## gaseous MoHBr5
PBE0-D3(BJ) results
coordination bond length Mo-H, central atom to ligand: 1.655 Å
shortest Mo-Br distance, centre to ligand: 2.387 Å
d_max(Mo-Br), center to ligand: 2.597 Å
intrinsic atomic orbital partial charge on the central molybdenum: 0.89 e
central-atom Mo charge from Bader charge analysis: 1.69 e

## bare r-SnO2(110) (rutile phase), O atom (in ClMoO2; bonded to Mo) of the adsorbed product of the step MoO2Cl2 → MoO2Cl* + Cl*, coverage 0.78 per nm²
r2SCAN on r2SCAN+rVV10 geometries results
remark: the product may have lower forms; less sure, as electrons probably drifted into a level that the hole pulls down
final-state Bader charge of O, including the core-hole charge: -0.45 e
Bader electrons gained by the adsorbate upon core-hole creation (overestimates the charge transfer): 0.48